Calculated properties

Compound	Space group	Method	Remark	Excess enthalpy over a mechanical mixture of R3̄c PtF₃ and R3̄c NiF₃ [meV atom⁻¹]
F6 Ni1 Pt1	R3̄, no. 148	RPA@r2SCAN	doubtful: the cell and its end members may not have kept one structure	-293.5